Computed values

1. an O vacancy in amorphous InGaZnO4 of low density (5.24 g/cm³), Fermi level at the conduction band minimum, against ½O2: r²SCAN (remark: a learned potential made the glass; not checked against measurements) σEf at the most stable site, over samples, q = +2 0.26 eV, σEf at the most stable site, over samples, q = 0 0.15 eV